First-principles data

At the PBEsol on HSE06 geometries level, the model's only Hf atom bonded to eight O in the amorphous HfO2 in a stack of Al-doped HfO₂/SiO₂ bilayer on the Si(001) substrate (remark: atoms' shifts narrowly missed their lab check; one small model of the interface; the frozen core made Hf's shifts 21% too large in test molecules) shows an initial-state Hf 4f binding-energy shift (relative to the mean line inside the amorphous HfO2) of 0.25 eV.

According to r2SCAN + a Boltzmann size-effect model, AlB2-type ScB2 (space group P6/mmm) ((11-20) top surface, current along [0001], single crystal with fully diffuse surfaces) (remark: not checked against measurements; its bulk resistivity comes from a calculation that missed its lab check) has a square-wire resistivity at 295 K (5 nm wide) of 29.1 μΩ cm, a square-wire resistivity at 295 K (10 nm wide) of 19.2 μΩ cm and a square-wire resistivity at 295 K (20 nm wide) of 14.0 μΩ cm.

According to r²SCAN, an unsupported (112̄0) film with a thickness of 0.68 nm, made of Ru (space group P6₃/mmc) (5 ML thick) (remark: magnetic here, unlike the bulk, perhaps spuriously; functionals differ widely on its moments) has a largest atomic magnetic moment of 1.02 μB, a lowest atomic magnetic moment (negative if opposed to the largest) of 0.04 μB and a net sum of the atomic magnetic moments (per 10-atom cell) of 4.36 μB.

According to CCSD(T)//ωB97X-D3(BJ), the electron-induced loss of a singly charged chlorine cation from gas-phase MgCl(SH) leaving neutral Mg(SH) and 2 free electrons (remark: not checked against measurements) has a thermochemical threshold energy at 0 K of 17.68 eV.

At the r2SCAN molecular dynamics level, one impact of a neutral 25 eV He atom on bare W(100) surface (incident along the normal, on a line that passes 1.08 Å from W at the top and 1.44 Å from W 1.5 Å below the top, slab at 0 K) (remark: not checked against measurements; one trajectory, not a mean) shows a number of the slab's bonds left broken of 0.00.

At the DD-PBE0 level, nitrogen substituting for oxygen in amorphous gallium zinc oxide with Ga:Zn = 5:1 (at an O site with original bond lengths of 1.81 and 1.84 Å (Ga–O) and 2.08 Å (Zn–O)) (remark: a learned potential made the glass; not checked against measurements, and a related check on crystals missed; a single hole may be bound too weakly; one site in one model) shows an effective correlation energy U of 0.41 eV.

According to ωB97M-V//ωB97X-D3(BJ), the gas-phase dissociation Fe(PF3)2 → Fe(PF3) + PF3 (remark: not checked against measurements; a ground state's spin is unsure) has a bond dissociation energy at 0 K of 1.06 eV.

According to r²SCAN, hexagonal ZnO (P63mc) with Cd substituting for 6.25% of the Zn atoms (2.6×10²¹ cm⁻³) (regularly spaced neutral dopants, constrained to the pristine r2SCAN cell, no SO coupling) (remark: not checked against measurements) has a shift of the valence band edge on doping (aligned at the host's cores) of 0.054 eV, a spectral weight kept by the valence band edge of 94 %, a share of the valence band edge on Cd of 2.3 %, a shift of the conduction band edge on doping (aligned at the host's cores) of -0.063 eV, a spectral weight kept by the conduction band edge of 99 % and a share of the conduction band edge on Cd of 6.6 %.